DFT results

crystal	symmetry	case	method	remark	result
gaseous PdCpH	-	name: (cyclopentadienyl)hydridopalladium	ωB97M-V//ωB97X-D3(BJ)	-	weight of Pd-centered 4d orbitals in the relaxed anion's excess-electron orbital 38 %; weight of C-centered 2p orbitals in the relaxed anion's excess-electron orbital 30 %; weight of H-centered 1s orbitals in the relaxed anion's excess-electron orbital 13 %; weight of Pd-centered 5s orbitals in the relaxed anion's excess-electron orbital 12 %; fraction of the excess-electron orbital not spanned by the occupied free-atom shells at the anion equilibrium geometry 6 %; RMS orbital radius of the additional electron in the relaxed negative ion 2.0 Å
a free-standing (111) film of 5 cation layers cut from non-polar orthorhombic (Pbcn) Hf0.5Zr0.5O2	-	indexed on a 4.9 × 5.7 × 5.2 Å cell, Hf and Zr in alternate planes, at +1.5% biaxial strain, bare	r2SCAN+rVV10	not checked against measurements; it may have no barrier to the lower form; only metastable	surface stress along the 7.29 Å cell edge (tensile positive) 1.15 N/m; surface stress in the in-plane direction orthogonal to the 7.29 Å edge of the surface cell (positive values tensile) 1.11 N/m; unsigned shear surface stress along the cell's 7.29 Å side 0.54 N/m
the aqueous cleavage of the Si-O bond of SiH(SiH3)2-OH (a cluster model of silicon) by water	-	3 further explicit waters, in pure water, associative path	PBE0-D3(BJ)/SMD//B3LYP-D4	this method missed its lab check; in ωB97M-V/SMD it lies below a neighboring minimum, so is no barrier from that side	G(TS1) − ΣG(isolated reactants) at 25 °C (Si–O bond formation and 2 H transfers) 81.0 kJ/mol; ΔG‡(TS2, H transfer) measured from the separated reactants at 25 °C 84.7 kJ/mol
first transition state in the aqueous cleavage of the Si-N bond of Si(OSiH3)(NH2)2-NHSiH3 (a cluster model of silicon oxynitride) by OH⁻ with N(CH3)4⁺	-	3 further explicit waters, etchant at 1 mol/L, its parts already together, associative path; at this point: Si-O forms	B3LYP-D4/C-PCM	-	d(Si–N) for the bond to the leaving group 1.723 Å; imaginary frequency magnitude 101 cm^-1; forming Si–O bond distance 2.737 Å; bond angle between the attacking and departing groups 75 °
amorphous Ga-Zn oxide (Ga:Zn = 5:1)	-	Ga atom (bonded to 4 O; to 5 O without the defect; 2.27 Å from the defect) at an O vacancy holding one H (charge +1; as H on metal; the missing O was bonded to 3 Ga; nearest metals Ga at 1.9 Å, Ga at 2.0 Å, Ga at 2.3 Å, Ga at 3.4 Å and Ga at 3.4 Å)	LAK on r2SCAN geometries	such values missed their lab check; a learned potential made the glass; the sign means little, as η is near 1	⁷¹Ga quadrupolar coupling constant C_Q -13.9 MHz
c-BN	-	Au_i migration, path: the lowest for long-range travel, charge +1	r2SCAN meta-GGA	not checked against measurements	lowest principal value of the elastic dipole difference, saddle point minus orientation-averaged ground state (positive = expansive) -21.5 eV; intermediate principal value of the saddle-point elastic dipole tensor relative to the orientation-averaged ground state (positive = expansive) 8.8 eV; largest eigenvalue of ΔP_ij = P_ij(saddle) − ⟨P_ij(ground state)⟩ averaged over orientations (positive for lattice expansion) 32.6 eV
alpha-Ga2O3	-	P_Ga, q = +2	HSE06 (partly with r2SCAN force constants) + T-matrix	not checked against measurements; the defect's scattering is probably a little low; a charged defect's resonance can depend on the cell's size	lowest resonance frequency in phonon scattering from the phase shifts, including broad resonances 3.3 THz
hydroxylated wurtzite ZnO(0001), with 5.6 bridging OH per nm²	-	ordered monolayer of the aminosilane C22H49NSi (O-H* + R-SiMe2(NMe2) → O-SiMe2R* + HNMe2, R = octadecyl)	rev-vdW-DF2	not checked against measurements; the polar slab has an unscreened field; a small difference, which magnifies errors	energy change per molecule added on taking the packing density from 2.22 to 2.77 per nm² (negative if energy is released) -2.4 eV
reaction Ir(CH2CHCHCH2)(Cp)* → Ir(Cp)* + CH2CHCHCH2* on Ir(211) precovered with 7.7 NH per nm²	-	simulation cell of 1.82 nm² in the surface plane	harmonic transition-state theory on optB88-vdW//rev-vdW-DF2	the same calculation in rev-vdW-DF2 missed its lab check on clean surfaces' barriers; the barrier may be too high, as the path starts above the reactants' lowest state; may be too fast, as any rise to the separated fragments isn't counted	base-10 logarithm of the forward reaction rate constant in s⁻¹ at 200 °C 9.9; base-10 logarithm of the forward reaction rate constant in s⁻¹ at 300 °C 10.4; base-10 logarithm of the forward reaction rate constant in s⁻¹ at 400 °C 10.7
reaction Cu(P(CH3)3)(Cp)* → Cu(P(CH3)3)* + (Cp)* on Al-terminated θ-CuAl2(001) precovered with 6.6 CH3 per nm²	-	simulation cell of 1.83 nm² in the surface plane	r2SCAN+rVV10//rev-vdW-DF2	the same calculation in rev-vdW-DF2 missed its lab check on clean surfaces' barriers; the saddle has no imaginary mode on a rigid slab; the surface itself rearranges; the layer rearranges into a higher form than its reference, and a lower one may exist	saddle-point energy with respect to the gaseous reactant -0.35 eV
H on PtSi(011) (b < a < c), Si-terminated and precovered with 15.8 Si adatoms/nm²	-	simulation cell of 1.58 nm² in the surface plane	r2SCAN+rVV10//rev-vdW-DF2	the same calculation in rev-vdW-DF2 missed its lab check on clean surfaces; the surface itself rearranges; the layer rearranges into a lower form than its reference; an adsorbed state may be short-lived; the search may have missed a lower arrangement of the layer	energy of formation from H2(g) -0.64 eV; coverage-induced change in adsorption energy from the clean surface (positive if weaker) 0.18 eV
short-circuited TiN(111)/wz-Al0.67Sc0.33N(0001)/TiN(111) heterostructure with each electrode terminated by its Ti plane	-	8 cation planes thick, ordered alloy with zigzag chains of the rarer cation, rock-salt TiN strained to fit the film, abrupt single-domain model, with Sc in place of all the outermost cations at its top interface, polarized toward the top interface, at the interface that the polarization points away from	r2SCAN+rVV10	not checked against measurements; the electrode is strained by up to 5.6%	number of contacts per unit area between film N and electrode Ti atoms 25.3 per nm²; d_min(N_film–Ti_electrode) 2.23 Å; average N–Ti contact length (N in the film, Ti in the electrode) 2.30 Å; number of contacts per unit area between film Al and electrode Ti atoms 14.5 per nm²; d_min(Al_film–Ti_electrode) 2.63 Å; average Al–Ti contact length (Al in the film, Ti in the electrode) 2.87 Å
a bilayer of GaSe-type Ga2SSe (S-Ga-Ga-Se from the bottom) on GaSe-type Ga2SSe (Se-Ga-Ga-S from the bottom) in AbbA BaaB stacking	-	sites lettered from the bottom, anions in capitals	DFT-LDA	not checked against measurements	valence-band maximum (VBM) vs. vacuum above the slab -5.756 eV; vacuum-aligned CBM (top-side vacuum reference) -3.925 eV
OsAl	Pm-3m, #221	C_i-Vac_Os associate	r2SCAN meta-GGA	-	relaxation volume V_rel calculated with a supercell of 216 lattice sites 7.2 Å^3; minimum interatomic distance between the defect atom and Al 1.92 Å; C–vacancy-centre distance 2.25 Å; Q_Bader(C), defect atom -1.59 e
diamond(100)(2×1) + 4.0 Cl/nm², adsorbed on the bare symmetric-dimer surface	-	removal of one surface atom as CCl(g), lateral cell area of 1.01 nm²	HSE06//r2SCAN+rVV10	not checked against measurements; an upper bound; r2SCAN+rVV10's magnetism here may be an artefact	energy of removal at the most favourable site found, using surface ligands where any are needed 8.58 eV
zinc-blende BP	F-43m, #216	Al_i, net charge +2, 1 unpaired e⁻, 1E20 defects/cc, free-carrier scattering omitted	r2SCAN + T-matrix and Boltzmann transport	this method missed its lab check on dopants that give free carriers; leaves out scattering by the defect's spin or reorientation; the force constants are rough; sensitive to a small gap between the defect's levels	κ_lat at room temperature with boundary scattering (L = 20 nm) 25.3 W/(m·K); κ_lat at room temperature with boundary scattering (L = 100 nm) 55.4 W/(m·K); κ_lat at room temperature with boundary scattering (L = 1000 nm) 113 W/(m·K)
zinc-blende SiC	-	Ga_Si, total spin moment of 1 μB in the 0 charge state and 0 μB in the -1 charge state	DD-r2SCAN + one-dimensional multiphonon theory with HSE06 coupling	from an extrapolated curve; near or past the s-wave limit, so it only shows fast capture; such values missed their lab check badly, and real capture can be far faster	direct non-radiative multiphonon capture cross-section for holes at room temperature, defect initially in charge state -1 4.5e-13 cm²
one Sr atom on a substrate-free GaSe single layer with an isolated Se vacancy in the uppermost Se plane	-	-	r2SCAN+rVV10	this method missed its lab check	E_sheet + E_free atom − E_sheet+atom at the most stable site 3.20 eV; E_TS − E_free atom for penetration through the sheet -1.55 eV; energy at the most stable site relative to bulk Sr -1.22 eV; transition-state energy for passing through the sheet, relative to bulk Sr 0.43 eV; energy relative to an adatom on the pristine sheet at its deepest site -1.46 eV; ΔE_TS for passing through the sheet (ref. adatom on pristine sheet) 0.19 eV
ordered AlSb0.5As0.5	P-4m2, #115	H_i, ordered alloy	HSE06 hybrid DFT	-	nearest-neighbour H–As distance, charge state +1 1.55 Å; nearest-neighbour H–Al distance, charge state -1 1.78 Å
Si(100)-(2×1), with one F on each dimer atom	-	O atom (in CO2; bonded to C) of reacted CO2 (inserted into a surface Si-Si bond), coverage 0.85 per nm²	PBEsol ΔSCF on r2SCAN+rVV10 geometries	not checked against measurements; other products may be lower; less sure, as electrons probably drifted into a level that the hole pulls down	chemical shift ΔE_b of the oxygen 1s binding energy relative to oxygen bonded to carbon in CO2 vapour -4.19 eV
first transition state (TS1) for HF2⁻ attack on TaO(OH)2-OTaO(OH)2 (a cluster representing Ta2O5) leading to Ta–O bond rupture in water	-	no further explicit waters, etchant at 1 mol/L, a path on which the metal first binds the new group; at this point: Ta-F forms and H transfer	B3LYP-D4/C-PCM	-	d(Ta–O) for the bond to the leaving group 1.924 Å; imaginary frequency magnitude 87 cm^-1; forming Ta–F bond distance 3.118 Å; bond angle between the attacking and departing groups 83 °
alpha-quartz SiO2	-	C_O-Li_i associate, most stable geometry for each charge state	r2SCAN meta-GGA	the supercell may bias an open shell's anisotropy; not checked against measurements	P_min (q = 0), lowest principal value of the elastic dipole tensor P_ij (P > 0 for expansion) -1.2 eV; intermediate eigenvalue of the elastic dipole tensor in charge state 0 (positive for lattice expansion) 4.5 eV; highest principal component of the elastic dipole tensor, P_max (charge state 0, positive for expansion of the host) 5.6 eV
SiH3–H bond-breaking step SiH4* → SiH3* + H* on Si-terminated NiSi2(111) with 7.8 CO nm⁻² preadsorbed	-	simulation cell of 1.15 nm² in the surface plane	r2SCAN+rVV10//rev-vdW-DF2	the same calculation in rev-vdW-DF2 missed its lab check on clean surfaces' barriers; the layer has a lower arrangement that the search missed; counts from the reactant's rearranged layer; the top may be too high, as its layer is in a higher form than the reactant's; the layer is metastable; only an estimate, as no saddle converged; it binds differently on the clean surface	ΔE_a,app (covered − clean), with gas-phase reference states -0.14 eV
cubic Sc2O3	Ia-3, #206	Pd_i, at the energy minimum of the migration path	r2SCAN meta-GGA	a rival form or path lies close; not checked against measurements	P_min (q = 0), lowest principal value of the elastic dipole tensor P_ij (P > 0 for expansion) 6.8 eV; intermediate eigenvalue of the elastic dipole tensor in charge state 0 (positive for lattice expansion) 21.2 eV; highest principal component of the elastic dipole tensor, P_max (charge state 0, positive for expansion of the host) 21.2 eV
TiAl3	I4/mmm, #139	S bound to the Al vacancy, lowest-energy Al site, S coordinated by 4 Ti and 8 Al, vacancy formation energy included, S referenced to S2 gas and Al to the pure element	PBEsol on rescaled r2SCAN geometries	not checked against measurements	solution energy E_sol excluding zero-point energy -1.16 eV; ΔE_sol (with r2SCAN ZPE correction) -1.14 eV
amorphous Ga-Zn mixed oxide with a molar Ga-to-Zn ratio of 1:2	-	Ga atom (with a share of the trapped electrons; neighbours O at 1.86, 1.87 and 1.92 Å; nearest metal Ga at 2.62 Å; 1.56 Å from the defect) at an O vacancy (charge 0; the missing O was bonded to 3 Ga and 1 Zn; nearest metals Ga at 1.6 Å, Ga at 1.7 Å, Ga at 2.1 Å, Zn at 2.4 Å and Ga at 3.1 Å)	r2SCAN meta-GGA	not checked against measurements; a learned potential made the glass; with the core hole its sign may differ	initial-state contribution to the Ga 1s binding energy shift from the average over Ga atoms in the defect-free film 0.28 eV; initial-state ΔBE(Ga 1s) vs. the same atom without the defect 0.08 eV
V_N near the Si3N4/Si(111) interface	-	site in the amorphous Si3N4 film, 2.4 Å off interface 1, CN = 3 (Si)	HSE06 hybrid DFT	one site in one model; shallow levels aren't counted	stable defect charge state q from VBM to CBM of Si 1 e
o-HfO2	Pca21, #29	Ti_Hf-H_i associate, charge -3, spin 1, about C1 symmetry, nucleus: O with 3 Hf at 2.04 to 2.32 Å, 1 H at 2.15 Å and 1 Ti at 2.25 Å, 2.25 Å from the atom with the most spin	DD-PBE0 on HSE06 geometries	the electron may be partly the host's own	isotropic ¹⁷O HFCC 1.84 MHz; anisotropic ¹⁷O hyperfine coupling constant b (A∥ = a + 2b) -0.55 MHz; quadrupolar coupling constant χ of oxygen-17 0.51 MHz; atomic spin population (Voronoi partitioning) 0.029 electrons
ferroelectric LiTaO3	-	Re_Li	DD-RSH-CAM	this charge state isn't settled	nearest-neighbour Re–O distance, charge state +6 1.76 Å; distance of the Re atom from the lattice site, charge +6 0.22 Å; nearest-neighbour Re–O distance, charge state +5 1.75 Å; distance of the Re atom from the lattice site, charge +5 0.22 Å; nearest-neighbour Re–O distance, charge state +4 1.85 Å; distance of the Re atom from the lattice site, charge +4 0.23 Å
freestanding (110)-oriented rutile GeO2 (P42/mnm) film 6 cation layers thick	-	1 Si_Ge in a bare 2×1 cell of 36 Å², dopants in the innermost layers	r2SCAN on r2SCAN+rVV10 geometries	not checked against measurements	solution energy (taking up α-cristobalite and giving off rutile GeO2) 0.690 eV per Si; magnitude of the doping-induced change in the vacuum-level step 0.05 eV
Ge	Fd-3m, #227	Ge-site Pt impurity at the 90-degree Shockley partial dislocation, Burgers vector 1/6⟨112⟩, line along ⟨110⟩, glide plane (111), core structure: glide set, with the double-period reconstruction, one defect per 16.1 Å of line	r2SCAN meta-GGA	-	nearest-neighbor distance of Pt at the dislocation core, charge state -2 2.36 Å; q_Löwdin(Pt) at the dislocation core, defect charge q = -2 0.38 e; distance from the dislocation core center to the most stable site, q = -2 1.0 Å; excess Voronoi volume of its most stable site in the clean dislocation core, for charge state -2 2.6 %
wurtzite GaN	P63mc	B on Ga's site next to Be on Ga's site, charge 0, Cs symmetry, local vibrational mode: the 5th highest of 11, in a phonon gap	r2SCAN meta-GGA	its lab check passed, but had no case like this	Δω_harm (¹¹B→¹⁰B at defect B) 2.3 cm^-1